Simulation summary

r2SCAN+rVV10 run on Rb2Zn3O4 in Iba2 finished: formation energy = -1.60 eV/atom
r²SCAN run on Mg2Zn5Ge4TeO18 in P3 finished: volume = 10.1 A^3/atom
PBEsol run on beryllium tungstate in F-43m finished: volume = 19.9 A^3/atom
r²SCAN run on PrRh2P2 in P4/nmm (remark: 4f levels left out) finished: calculated electronic band gap = 0.00 eV
PBE run on HgIn in R-3m, (01-12) surface finished: work function Φ = 3.89 eV
r²SCAN run on ThAlGeSi in P-3m1 finished: mass per unit volume = 7.01 g/cc, energy above the convex hull of competing phases = -29 meV per atom, cohesive energy = 5.04 eV/atom, total density of states (TDOS) at EF = 0.38 per eV per atom
the learned potential PET-MAD, at its own relaxed structure and not DFT's run on La3Sc2Ge3 in P4/mmm finished: MLIP-relaxed volume = 27.82 A^3/atom, MLIP formation energy (MLIP-relaxed structures) = -0.841 eV/atom, MLIP energy above competing phases (MLIP-relaxed structures) = 53 meV per atom
r²SCAN run on AcRhSb in P-6m2, no spin finished: mass per unit volume = 9.25 g/cc, cohesive energy = 4.87 eV/atom, total density of states (TDOS) at EF = 0.72 per eV per atom